First-principles data

| Compound | Case | Theory | Remark | Overall activation energy (no ZPE) [eV] |
|---|---|---|---|---|
| oxygen ingress at the (0001) face of titanium | 1.9 O atoms/nm², from its most stable site on the surface to that up to 2.15 Å deep | RPBE on rescaled rev-vdW-DF2 geometries | the same calculation in rev-vdW-DF2 missed its lab check; magnetic, but relaxed without spin | 1.85 |